DFT results

Formula & Symmetry & Functional & Result \\
\hline
AgSrO$_2$ & P4/mmm, tetragonal & r²SCAN+rVV10 & magnetization M 0.0 μ_B/atom \\
ScZr$_3$Ni$_2$ & Fmm2, orthorhombic & GGA-PBEsol & calculated E$_{gap}$ 0.0 eV \\
CsPdPtSe3 & C2/m & r²SCAN+rVV10 & lowest zone-centre optical mode frequency 41 cm-1; maximum zone-center phonon frequency with LO-TO splitting 244 cm-1 \\
NaBeH$_3$ & R$\bar{3}$c, rhombohedral & HSE & ε$_{inf}$ 2.51; lowest zone-centre optical mode frequency 145 cm-1; maximum zone-center phonon frequency with LO-TO splitting 1923 cm-1 \\
Ca$_2$PdC$_3$ & P$\bar{3}$m1, trigonal & r²SCAN & V/N 19 Å3/atom \\
TiCuP & Pnma & r²SCAN & mass per unit volume 6.04 g/cm3; decomposition energy (negative if stable) 82 meV per atom; crystal binding energy relative to isolated atoms 4.78 eV per atom; total DOS at the Fermi energy 0.22 per eV per atom \\
Cu$_2$AgAu$_7$AlO$_2$ & R3m, rhombohedral & r²SCAN+rVV10 & magnetization M 0.0 μ_B/atom \\
OsRhAl2 & I4/mmm & r²SCAN & Drude plasma frequency calculated with r2SCAN 6.57 eV; r2SCAN square-wire resistivity ρ (w = 8 nm, T = 300 K) 13.0 micro-ohm cm; Ziman resistivity ρ$_e$-ph at T = 77 K (r²SCAN) 0.48 micro-ohm cm; phonon-limited (1/ρ)(dρ/dT) at room temperature from r2SCAN 0.38 % per K; Drude relaxation time at room temperature (r2SCAN) 30.7 fs; resistivity anisotropy ρ$_{max}$/ρ$_{min}$ (r2SCAN) 1.12 \\
Nb$_5$W & P4/mmm, tetragonal & r²SCAN & mass per unit volume 10.21 g/cm3; decomposition energy (negative if stable) 7 meV per atom; crystal binding energy relative to isolated atoms 6.70 eV per atom; total DOS at the Fermi energy 1.17 per eV per atom \\
3R-tantalum carbosulfide & - & r²SCAN+rVV10 & magnetization M 0.0 μ_B/atom \\
Ag$_2$TeI$_6$ & P$\bar{3}$1m, trigonal & G0W0 from r²SCAN (with r²SCAN's spin-orbit coupling added) & calculated spin-orbit-corrected G0W0 minimum direct gap 1.71 eV; calculated difference between the direct and fundamental band gaps (G0W0+SOC) 0.00 eV \\
Cu$_3$Te$_2$Se & Pmmn, orthorhombic & r²SCAN+rVV10 & V/N 21 Å3/atom \\
RbSbClF$_5$ & Cmcm, orthorhombic & HSE & calculated E$_{gap}$ 5.6 eV \\
BaAlI$_7$ & P$\bar{4}$2$_1$m, tetragonal & r²SCAN+rVV10 & V/N 51 Å3/atom \\
SrMg$_2$Ag$_2$ & I4/mmm, tetragonal & r²SCAN & mass per unit volume 4.70 g/cm3; decomposition energy (negative if stable) 9 meV per atom; crystal binding energy relative to isolated atoms 2.41 eV per atom; total DOS at the Fermi energy 0.55 per eV per atom \\
Re$_2$CuAl$_2$ & I4/mmm, tetragonal & r²SCAN+rVV10, from the Fermi surface & direction-averaged plasma frequency 3.93 eV \\
glaserite-type K$_3$ScV$_2$O$_8$ & - & r²SCAN, of the electrons alone, at long wavelengths & index of refraction 1.834; Δn 0.028 \\
Be & R-3m & r²SCAN+rVV10 & formation energy per atom 0.0 eV per atom \\
Na$_2$BiCuBr$_6$ & R3, rhombohedral & r²SCAN+rVV10 & ε$_s$ 8 \\
NaLiMg$_2$H$_6$ & R3, rhombohedral & GGA-PBEsol & magnetization M 0.0 μ_B/atom \\
ScTiReC$_3$ & P$\bar{6}$m2, hexagonal & r²SCAN & V/N 11 Å3/atom \\
Nb$_2$AlSb$_3$ & P$\bar{4}$m2, tetragonal & r²SCAN & mass per unit volume 7.81 g/cm3; decomposition energy (negative if stable) 24 meV per atom; crystal binding energy relative to isolated atoms 4.35 eV per atom; total DOS at the Fermi energy 0.19 per eV per atom \\
PbBrCl$_3$ & P2$_1$/m, monoclinic & r²SCAN & optical dielectric constant calculated with r2SCAN 4.30 \\
alpha-sodium aluminate & - & HSE & magnetization M 0.0 μ_B/atom \\
Na4WO5 & I4 & r²SCAN & bulk elastic modulus 50 GPa \\
calcite-type scandium borate & R$\bar{3}$c, rhombohedral & DD-r²SCANH & calculated E$_{gap}$ 7.8 eV \\
CsSn2B3O9 & P-3c1 & a learned potential, on a structure that the potential relaxed and DFT didn't & MLIP-relaxed volume (no DFT relaxation) 12.75 Å3/atom; ΔE$_f$ with both energy and relaxation from an ML potential instead of DFT -2.329 eV per atom; energy relative to competing phases from a machine-learning potential, on a geometry optimized with the potential but not with DFT 102 meV per atom \\
YMgPS & P3m1, trigonal & r²SCAN & V/N 23 Å3/atom \\
CsCu2S2 & P4/mbm & r²SCAN+rVV10 & formation energy per atom -0.6 eV per atom \\
NaLa$_3$I$_4$ & P$\bar{3}$m1, trigonal & GGA-PBEsol & V/N 31 Å3/atom \\
ordered Sn$_{0.5}$Si$_{0.5}$ & P6$_3$mc, hexagonal & HSE06+D3 & calculated E$_{gap}$ 0.8 eV \\
La$_3$TlC & Pm$\bar{3}$m, cubic & r²SCANh & V/N 29 Å3/atom \\